DFT results

rhombohedral NiCoSi4 (11-20) [R-3m], film 7.6 angstroms in thickness by PBE -> surface energy 1.5 J/m²